First-principles data

## CrO12W3 (space group #25)
DFT-PBE results
energy of formation: -1.97 eV/atom

## Re2AgGa (space group P4/mmm), at 2 GPa
DFT-r2SCAN results
volume: 14.8 Å³/atom

## In2O3 (space group C2/m), +0.5% uniaxial strain along [001]
DFT-PBEsol results
calculated band gap: 0.84 eV
experiment: unstrained In2O3 (Ia-3): band gap = 2.8 eV (indirect)

## ordered In0.25Ga0.75BO3 (space group #155), -1.6% biaxial strain in the (0001) plane
HSE06@PBE results
calculated band gap: 4.24 eV

## ZrTi2N2O (space group I4mm), +0.5% biaxial strain in the (100) plane
DFT-r2SCAN results
volume: 10.6 Å³/atom

## AgAl2Cu (space group #25), +4.5% uniaxial strain along [001]
DFT-r2SCAN results
density of states within about 0.2 eV of the Fermi level: 0.241 states/eV per atom
mean Fermi velocity: 8.683 10⁵ m/s
energy relative to the unstrained cell: 8.193 meV/atom
uniaxial stress, positive in tension: 3.597 GPa

## SSnTe (space group #156), at 4 GPa
PBE+D3(BJ) results
calculated band gap: 0.00 eV

## Se3W (space group #127), -1.5% biaxial strain in the (001) plane
PBE+D3(BJ) results
lattice constant a: 11.63 Å
lattice constant c: 3.875 Å
density: 5.334 g/cm³
mean distance to the nearest neighbour: 2.310 Å
shortest distance from Se to its first shell of neighbours: 2.267 Å
longest distance from Se to its first shell of neighbours: 2.437 Å